Zr substituting for La in LaAu [Cmcm] (1 in 12) was studied in PET-OMat-S (machine-learned potential), where its substitutional energy equals 1.19 eV.

Within PET-OMat-S (machine-learned potential), Bi_Te (site 1 of 6) in monoclinic ordered WSe0.5Te1.5 [No. 6] (1/12 substitution) (remark: doubtful: it includes the strain energy of another functional's geometry) is found to have a substitutional energy of 1.11 eV.

Li_Au in hexagonal AuPt [No. 187] (1/18 substitution) was studied in DFT-r2SCAN, where its substitutional energy equals -1.87 eV.

Within DFT-PBE, P_O (next to 1 Al, 1 Cd and 2 In) in orthorhombic AlInCdO4 [No. 74] (1/16 substitution) is found to have a substitutional energy of 5.90 eV.

Se_Te in trigonal C2As2Te [No. 164] (1/7 substitution) was studied in PET-OMat-S (machine-learned potential) (remark: doubtful: it includes the strain energy of another functional's geometry), where its substitutional energy equals -0.07 eV.

Within SevenNet-l3i5 (machine-learned potential), Cl substituting for F in rock-salt NaF [Fm-3m] (1 in 16) is found to have a substitutional energy of 2.56 eV.

Nb_Zr (site 1 of 2) in monoclinic Zr2HfGeO8 [No. 6] (1/4 substitution) was studied in MACE-MPA-0 (machine-learned potential) (remark: doubtful), where its substitutional energy equals 1.82 eV.

Ge_In in rhombohedral ordered Sc0.5In0.5N [No. 166] (-2% equibiaxial strain in (0001) ∥ cubic {111}, replacing 1 in every 7) was studied in r²SCAN+rVV10 (remark: doubtful: it includes the strain energy of another functional's geometry), where its substitutional energy equals 1.64 eV.

As_P in tetragonal NbPO5 [No. 129] (1/4 substitution) was studied in SevenNet-0 (machine-learned potential), where its substitutional energy equals 4.11 eV.

Within DFT-PBEsol, Ga substituting for Sn in SnGeSi2O8 [Immm] (1 in 4) is found to have a substitutional energy of 0.34 eV.

Cu_Sr in rhombohedral Sr2NCl [No. 166] (1/14 substitution) was studied in PET-OMat-S (machine-learned potential), where its substitutional energy equals 2.89 eV.

Zn substituting for In in InSb [P3m1] (1 in 18) was studied in PET-OMat-S (machine-learned potential), where its substitutional energy equals 0.26 eV.

P_Si in rhombohedral ordered Ge0.8Si0.2 [No. 166] (1/14 substitution) was studied in DFT-PBEsol (remark: doubtful), where its substitutional energy equals 0.39 eV.

Cl substituting for S in NbMoS2Se2 [P-6m2] (1 in 8) was studied in DFT (LDA) (remark: doubtful: it includes the strain energy of another functional's geometry), where its substitutional energy equals -0.90 eV.

Ta substituting for W in tetragonal WSi2 [I4/mmm] (under -0.5% of biaxial strain in the (001) plane, 1 in 9) was studied in PW91 (remark: doubtful: it includes the strain energy of another functional's geometry), where its substitutional energy equals -0.19 eV.

Sc substituting for Hf in HfSnS4 [P2/m] (under +1.5% of biaxial strain in the (100) plane ({0001} on the underlying hexagonal axes), 1 in 4) was studied in DFT (LDA) (remark: doubtful: it includes the strain energy of another functional's geometry), where its substitutional energy equals 0.34 eV.

Within PET-OMat-S (machine-learned potential), Cu_Cd in alpha-CdSO4 [No. 31] (1/4 substitution) is found to have a substitutional energy of 2.35 eV.

Within PET-OMat-S (machine-learned potential), Al_Ga in tetragonal GaZn2CuS4 [No. 121] (1/4 substitution) is found to have a substitutional energy of -0.97 eV.

Ga_Pb in cubic NbPbO3 [No. 221] (1/8 substitution) was studied in SevenNet-l3i5 (machine-learned potential), where its substitutional energy equals -0.01 eV.

Zn_Al (site 1 of 2) in trigonal Al2InP3 [No. 156] (1/8 substitution) was studied in DFT-r2SCAN, where its substitutional energy equals 1.53 eV.

Hf_Zr in trigonal Ta2ZrC3 [No. 164] (1/4 substitution) was studied in DFT-PBEsol, where its substitutional energy equals -0.19 eV.

Within PET-OMat-S+D3(BJ) (machine-learned potential), Se_P (next to 3 Al and 1 Ga) in hexagonal AlGa2P3 [No. 186] (1/18 substitution) is found to have a substitutional energy of 0.09 eV.

Cl substituting for S in 1T-TaS2 [P-3m1] (1 in 18) was studied in PET-MAD-S 1.6 (machine-learned potential) (remark: doubtful: it includes the strain energy of another functional's geometry), where its substitutional energy equals -0.91 eV.

Si substituting for Sb in zinc-blende GaSb [F-43m] (1 in 16) was studied in DFT-PBEsol (remark: doubtful), where its substitutional energy equals 0.59 eV.